DFT results

r²SCAN predicts that Zn2GaAl (C2/m) has a mean separation ⟨d⟩ between aluminum and its 12 closest neighbors of 2.790 Å.
GGA-PBEsol predicts that ordered PtPdNiAl0.5Ga0.5 (Pmmm, No. 47) (2/2 superlattice) has a mean separation ⟨d⟩ between aluminum and its 12 closest neighbors of 2.659 Å.